| Compound | Space group | System | Theory | Calculated energy band gap [eV] |
|---|---|---|---|---|
| Gd2AgPtAl8Ge4 | #12 | - | DFT (r2SCAN) | 0.0 |
| Hf4Fe3Ir | #123 | - | PBEsol+SOC | 0.0 |
| CH5NO2 | #7 | at 4 GPa | DD-RSH-CAM | 9.1 |
| CBrF3 | Cmc21 | - | optB88-vdW | 4.4 |
| TiSb4 | #72 | on the lattice of TiBi4 | rVV10 | 0.0 |
| Pt3Pd7 | #38 | - | PBEsol+DMFT | 0.0 |
| Bi3AsTe6 | #160 | - | r2SCAN+rVV10 | 0.4 |
| SrPbMo2O8 | #82 | - | hybrid DFT (HSE06) | 4.4 |